At the r2SCAN+rVV10 level, tetragonal silver permanganate (AgMnO4) in I-42m shows a formation energy from the elements of -0.98 eV/atom.
At the r2SCAN+rVV10 level, rhombohedral K2CaSc2S5 (potassium calcium scandium sulfide) in R3m shows a weight loss as sulfur in the first decomposition step of 17.4 %.